First-principles data

Q: What does HSE06+D3(BJ) give for AtCl3 in Cmc21, No. 36 (remark: doubtful: it relaxed to a cell whose proportions differ from the given one's by over 8%)?
A: The formation energy per atom is -0.50 eV atom⁻¹.

Task: estimate the WC result for CdZnO2 in P3m1 (remark: doubtful: it includes the strain energy of another functional's geometry).
Answer: formation energy per atom -1.18 eV atom⁻¹

Task: estimate the LAK result for Zr5CdPb3 in P63/mcm, No. 193 (remark: doubtful: it includes the strain energy of another functional's geometry).
Answer: formation energy per atom -0.16 eV atom⁻¹

Q: What does MACE-MPA-0+D3(BJ) (machine-learned potential) give for InBiTe in Pnma (remark: doubtful: it relaxed to a cell whose proportions differ from the given one's by over 8%)?
A: The formation energy per atom is -0.20 eV atom⁻¹.

Task: estimate the r²SCAN+D3(BJ)-ATM result for an ultrathin sheet of SbAsTe3 in Pnma, No. 62 (1 layer thick).
Answer: formation energy per atom 0.03 eV atom⁻¹

Q: What does vdW-DF-cx give for strontium zinc oxide (SrZnO2) in R-3m, No. 166?
A: The formation energy per atom is -2.18 eV atom⁻¹.

Q: What does DFT-r2SCAN give for AgCuGa2Te3Se in P1?
A: The formation energy per atom is -0.38 eV atom⁻¹.

Q: What does GAM give for Ba2Ga2SnGeSb6 in Pm?
A: The formation energy per atom is -0.18 eV atom⁻¹.

Task: estimate the DFT-PBEsol result for Sr2Ga3 in Cmcm, No. 63.
Answer: formation energy per atom -0.48 eV atom⁻¹

Q: What does SOGGA give for ordered La4SbTe2Se0.5S0.5 in C2/m, No. 12 (remark: doubtful: it includes the strain energy of another functional's geometry)?
A: The formation energy per atom is -1.60 eV atom⁻¹.

Q: What does OFR2 give for Ag5In in R32, No. 155 (remark: doubtful: it includes the strain energy of another functional's geometry)?
A: The formation energy per atom is -0.04 eV atom⁻¹.

Task: estimate the DFT-PBEsol result for SrSc2S3O in Cmc21, No. 36.
Answer: formation energy per atom -2.33 eV atom⁻¹

Q: What does PET-OMat-S (machine-learned potential) give for Cd6Te4SSe in Cm, No. 8?
A: The formation energy per atom is -0.50 eV atom⁻¹.

Task: estimate the DFT (LDA) result for Zr3Ni4As2Sb2 in I-42m, No. 121 (remark: doubtful: it includes the strain energy of another functional's geometry).
Answer: formation energy per atom -0.63 eV atom⁻¹

Task: estimate the DFT-r2SCAN result for Sn4S7O in R3m.
Answer: formation energy per atom -0.61 eV atom⁻¹

Task: estimate the MACE-MPA-0 (machine-learned potential) result for AlIn4GaP4As2 in Cm.
Answer: formation energy per atom -0.30 eV atom⁻¹

Q: What does r²SCAN+D3(BJ) give for an ultrathin sheet of Zr3VS8 in R-3m, No. 166 (1 layer thick)?
A: The formation energy per atom is -1.54 eV atom⁻¹.

Q: What does DFT (LDA) give for an ultrathin sheet of VPt2SSe5 in Cm, No. 8 (1 layer thick) (remark: doubtful: it includes the strain energy of another functional's geometry)?
A: The formation energy per atom is -0.38 eV atom⁻¹.

Task: estimate the optB88-vdW result for Hf2TiRh3 in P4/mmm, No. 123 (remark: doubtful: it includes the strain energy of another functional's geometry).
Answer: formation energy per atom -0.85 eV atom⁻¹

Q: What does DFT-PBEsol give for MgCd2Te3 in Cc, No. 9?
A: The formation energy per atom is -0.53 eV atom⁻¹.

Q: What does MS2 give for FrCsTeCl6 in F-43m, No. 216?
A: The formation energy per atom is -1.40 eV atom⁻¹.

Q: What does DFT (LDA) give for CaBiO3 in R-3 (remark: doubtful: it includes the strain energy of another functional's geometry)?
A: The formation energy per atom is -2.14 eV atom⁻¹.

Task: estimate the DFT-PBEsol result for DyZnAl in P-62m, No. 189.
Answer: formation energy per atom -0.44 eV atom⁻¹

Q: What does DFT-HSE06 give for YFeB in P4/nmm, No. 129 (remark: doubtful: it includes the strain energy of another functional's geometry)?
A: The formation energy per atom is -0.08 eV atom⁻¹.